La2RuRhB2N2 (space group P-4m2, no. 115) by DFT (r2SCAN) → ρλ figure of merit along the worst transport axis 49.7 ×10⁻¹⁶ Ω m²
PtIn2Bi2Se2 (space group C2/m, no. 12) by hybrid DFT (HSE06) → calculated band gap with SOC 0.00 eV
Rb2PbPuO6 (space group R-3m, no. 166) by DFT (r2SCAN) → n(Pu 6d) per atom summed over filled states 1.7, occupied Pu 6d band centre relative to the VBM -3.43 eV, n(Pu 5f) per atom summed over filled states 4.8, occupied Pu 5f band centre relative to the VBM -2.19 eV, n(O 2p) per atom summed over filled states 4.7, occupied O 2p band centre relative to the VBM -2.32 eV
C2H3CuN4 (space group P2_1/c, no. 14) by r2SCAN+rVV10 → energy above the convex hull 148 meV per atom, atomization energy per atom 4.60 eV/atom, calculated density 2.64 g/cm³
MnP2O8 (space group C2/c, no. 15) by r2SCAN+U → heat of formation -1.92 eV/atom
MgNiFe4O8 (space group R3m, no. 160) by r2SCAN+U → effective density of states in the valence band at 300 K 1.2e+20 cm⁻³, splitting between the top valence band and the next same-spin band 0.00 eV, energy separation between the spin-up and spin-down valence-band maxima 0.77 eV
RbCuMoCl6 (space group C2) by r2SCAN+U+rVV10 → splitting between the top valence band and the next same-spin band 0.02 eV
Rb3Ac2ThS6 (space group C2/m, no. 12) by r2SCAN+rVV10 → volume per atom 30.9 A^3/atom
CoInSn (space group F-43m, no. 216) by DFT (r2SCAN) → DOS(E_F) (with SOC) 0.67 per eV per atom
Ba6IrCu (space group R-3, no. 148) by DFT (r2SCAN) → calculated energy band gap 0.00 eV
SrAuSb (space group P-6m2, no. 187) by r2SCAN+rVV10 → DOS(E_F) (with SOC) 0.22 per eV per atom
YbAgBi (space group P6_3mc, no. 186) by r2SCAN+rVV10 → PDOS(E_F) of ytterbium 5d orbitals per eV per atom of Yb 0.15, PDOS(E_F) of ytterbium 4f orbitals per eV per atom of Yb 0.21, PDOS(E_F) of silver 4d orbitals per eV per atom of Ag 0.019, PDOS(E_F) of bismuth 6s orbitals per eV per atom of Bi 0.005, PDOS(E_F) of bismuth 6p orbitals per eV per atom of Bi 0.087